First-principles data

formula & case & functional & Wiberg bond order between the central Si and the leaving H & partial charge on the central Si from IAO population analysis [e] & IAO charge on the leaving H [e] \\
\hline
fifth transition state in the aqueous oxidation of the Si-H bond of SiF3-H by H2O2 with F⁻ & 3 further explicit waters, etchant at 1 mol/L, its parts already together, multistep oxidation; at this point: H-O forms, Si-H breaks and O-O breaks & ωB97M-V/SMD//B3LYP-D4 & 0.57 & 1.80 & -0.22 \\